{"formula": "trirutile VTa2O6", "case": "under biaxial strain of +2% in the (100) plane, other dimensions fixed", "xc": "DFT-r2SCAN", "remark": "not the ground state", "calculated band gap [eV]": 0.34}